rev-vdW-DF2 predicts that bromine replacing one titanium atom 4.5 Å below the silicon-terminated (021) face of C49-TiSi$_2$ (axes a < c < b, Br relaxes off the site) (remark: this method missed its lab check on pure metals; the real surface would probably be partly covered by its own adatoms; metastable, as a structure with a displaced host atom lies over 1 eV lower) has a ΔE for host + HBr(g) → host with Br replacing one Ti + ½ H$_2$(g) + Ti(s) of 6.38 eV. r2SCAN with HSE06 band edges predicts that a Si atom occupying an O lattice site (Si$_{O}$) in HZO (Cmmm) (on the 4g site with 1 Hf + 2 Zr neighbours at a mean 2.10 Å) (remark: the host's gap may be too narrow; the carriers probably lie mostly on the host's atoms) has a trap level E$_t$ − E$_v$ (0/2-) of 4.18 eV and a trap depth E$_c$ − E$_t$ (0/2-) of 1.12 eV. r2SCAN+rVV10 predicts that wurtzite AlN with Sc on 27.1% of the cation sites ((0001) film at +1% biaxial strain, one quasi-random Al35Sc13N48 cell, uniform polarization reversal through the layered hexagonal structure) has a P$_s$ along c (ΔP/2) of 109.7 μC/cm2, a mean anion displacement relative to the cations of 1.027 Å and a Z* of an anion averaged over its travel of -3.04 e. rev-vdW-DF2 predicts that the reaction Mo(N(CH3)2)4* → Mo(CH3NCH2)(N(CH3)2)3* + H* on Mo(110) precovered with 11.4 H per nm² (1.75 nm² cell) (remark: this method missed its lab check on clean surfaces' barriers) has an energy barrier for the surface reaction from the adsorbed initial state of 0.57 eV, an E$_{TS}$ relative to the gas-phase reactant of -2.35 eV and a TS energy shift, covered minus clean surface, gas-referenced of 1.27 eV. transition-state theory with Eckart tunneling on PW6B95-D3(BJ)//ωB97X-D3(BJ) gives the gas-phase abstraction TiCpCl3 + SiH3 → TiCpCl2 + SiH3Cl (remark: not checked against measurements; overstated, as the saddle lies below the reactants) a base-10 logarithm of the limiting high-pressure rate constant k$_∞$ in cm³ molecule⁻¹ s⁻¹ at 100 °C of -13.3, a base-10 logarithm of the limiting high-pressure rate constant k$_∞$ in cm³ molecule⁻¹ s⁻¹ at 200 °C of -13.5, a base-10 logarithm of the limiting high-pressure rate constant k$_∞$ in cm³ molecule⁻¹ s⁻¹ at 300 °C of -13.6 and a base-10 logarithm of the limiting high-pressure rate constant k$_∞$ in cm³ molecule⁻¹ s⁻¹ at 400 °C of -13.6. ωB97M-V//ωB97X-D3(BJ) predicts that gaseous SiClBr3 (name: tribromochlorosilane) has a vertical ionization potential of 10.82 eV and an adiabatic ionization energy of 10.38 eV. DFT-PBEsol gives polar orthorhombic (Pca21) HfO2 with Pb on 9.38% of the cation sites and compensating vacancies on 4.69% of the O sites (stress-free, one quasi-random Hf29Pb3O61 cell, single domain, axis 1 the long one and 3 along the polarization as counted from fluorite) (remark: not checked against measurements) an elastic stiffness constant C$_{44}$ of 76 GPa, an elastic stiffness constant C$_{55}$ of 69 GPa and an elastic stiffness constant C$_{66}$ of 90 GPa. ωB97M-V//ωB97X-D3(BJ) gives an intermediate of the gas-phase reaction Al(CH3CH(CH3)O)(CH3)2 + SiH(OSiH3)3 → Al(Si(OSiH3)3)(CH3)2 + CH3CH(CH3)OH (singlet, whose only reacting bonds are the old Al-O and the new H-O; second reactant: a molecular model of a hydride; surface modeled: silica) (remark: not checked against measurements) an enthalpy change from the free reactants at 298 K of 71.8 kJ mol⁻¹.